DFT results

According to r2SCAN+rVV10 on r2SCAN geometries, one impact of a neutral 25 eV Kr atom on SiO2 (amorphous, 1.4 free OH/nm²) (incident along the normal, on a line that passes 0.34 Å from O 0.6 Å below the top and 1.46 Å from Si 1.2 Å below the top, slab at 0 K, at the moment of the greatest force on the projectile) (remark: not checked against measurements; one trajectory, not a mean; a learned potential made the glass) has a relative potential energy (reference: substrate at rest, projectile far from the surface) of 5.88 eV. According to RPBE on r2SCAN geometries, one impact of a neutral 25 eV Ar atom on Si(100)-(2×1), with one Br on each dimer atom (incident along the normal, aimed at a point 0.1 Å from the middle of the widest gap between the top atoms, on a line that passes 1.90 Å from Si 1.2 Å below the top and 0.15 Å from Si 2.5 Å below the top, slab at 0 K, at the moment of the greatest force on the projectile) (remark: not checked against measurements; one trajectory, not a mean) has a relative potential energy (reference: substrate at rest, projectile far from the surface) of 14.31 eV.